Computed values

formula	symmetry	system	functional	remark	EA [eV]
MnTeMoO$_6$	-	neutral missing manganese atom in a sheet, 36-atom cell	GGA-PBEsol	-	5.82
MgCd2ZnO4	C2/m	(010) surface, 6.3 Å film	r²SCAN	-	4.48
thorium chloride(101)	No. 88	11.5 Å film	r2SCAN+SOC	-	4.38
ordered Mg$_{0.4}$Cd$_{0.4}$Hg$_{0.2}$S(010)	No. 8	6.1 Å film	HISS	-	3.44
MnCaF$_6$(010)	No. 12	8.6 Å film	HSE	-	5.94
ZrAg$_2$Cl$_6$(0001)	No. 148	11.7 Å film	TASK	-	3.92
Ga$_4$N$_3$P	-	(11-20) film, about 8 Å thick (on the ordered crystal's own axes)	HSE	doubtful: this k-mesh is coarse for a metal	3.95
PtRb$_2$H$_6$(110)	No. 225	8.9 Å film	GGA-PBEsol	-	1.61
AlSc$_5$N$_6$(010)	No. 65	13.2 Å film	HSE	-	2.66
BiLi$_2$RbCl$_6$(11$\bar{2}$0)	No. 148	6.6 Å film	BLYP+D3(BJ)	doubtful: the cells may differ in a second way, such as a distortion that only some of them made, so their differences needn't come from the stated change	3.26
NbTaSnO$_6$(010)	No. 8	3.8 Å film	mBEEF	-	3.47
ZrSn3Se8	P2/m	sheet, 2 layers	r2SCAN+D3(BJ)	-	5.79